First-principles data

Crystal & Case & Method & Electron effective mass [m_e] & observed \\
\hline
8H-zinc sulfide & (11-20)-plane biaxial strain: +1.2% & N12 & 0.20 & unstrained ZnS (hexagonal (C6v)): electron mass 0.28 m_e (single crystal) \\